Q: What does r2SCAN meta-GGA give for the point defect Se_O in rhombohedral YOF?
A: The closest selenium–yttrium distance, charge state -4 is 2.61 Å and the distance of the Se atom from the lattice site, charge -4 is 0.49 Å.